Simulation summary

According to DFT-HSE06, polar orthorhombic (Pca21) ZrO₂ with Ba on 3.12% of the cation sites and W on 3.12% of the cation sites (unstressed, one Zr₃₀BaWO₆₄ special quasi-random structure, single-domain, long axis labelled 1, positive 3 along the polarization relative to the fluorite parent phase) (remark: not checked against measurements) has a piezoelectric constant d33,f of a clamped film (along c) of -5.60 pm/V.
According to r²SCAN+rVV10, the reaction Ga-O + HBr → Ga-Br + H-O of one molecule with one Ga-O bond in amorphous phase of InGaZnO₄ (representative Ga–O bond of 1.89 Å, attacked Ga 5-coordinated by O, leaving O bonded to 2 Ga, 1 Zn and 1 In at 97°, 99° and 136° to the bond) (remark: this method missed its lab check on reaction energies; a learned potential made the glass; other bonds change too; the search is unsure in glasses with a metal; the molecule falls apart with no barrier; the attacked bond doesn't fully break; includes a lasting rearrangement of the glass) has a free energy of reaction (each gas at 1 bar, 25 °C) of 1.57 eV, a free energy of reaction (each gas at 1 bar, 400 °C) of 2.19 eV and a free energy of reaction (each gas at 1 bar, 900 °C) of 3.01 eV.
According to DFT-r2SCAN, the boron–titanium complex (BMg–TiMg) in magnesium monoxide (charge +3, Cs symmetry, local vibrational mode: the 3rd highest of 4, mostly of atoms other than the defect's B) has a share of the mode's kinetic energy (on an O 1.41 Å from the defect's B, the highest in share of 3 such) of 0.32, a share of the mode's kinetic energy (on an O 1.41 Å from the defect's B, the 2nd highest in share of 3 such) of 0.31, a share of the mode's kinetic energy (on an O 1.41 Å from the defect's B, the 3rd highest in share of 3 such) of 0.31 and a share of the mode's kinetic energy (on the defect's B) of 0.04.
According to PBEsol ΔSCF on r²SCAN+rVV10 geometries, a Zr atom (bonded to 4 N, and to F of the surface) of intact adsorbed Zr(NMe2)4 on (101) face of alpha-cristobalite (SiO₂) bearing 4.9 fluorine atoms per square nanometer (adsorbed at an areal density of 0.61/nm²) (remark: its lab check passed, but had no case like this; its calibration, in a metal, may not carry over; at best metastable, as a reacted form is lower; less sure for a transition metal in a compound) has a core-level Zr 3d5/2 binding energy (from the vacuum level of the adsorbate-free surface, calibrated to one measured line) of 186.08 eV.